Formula, Symmetry, Method, Net moment [μB per atom]
CuGeO₃, #12, r²SCAN+rVV10, 0.00
MnMoTeO₆, #18, r²SCAN+U+rVV10, 0.00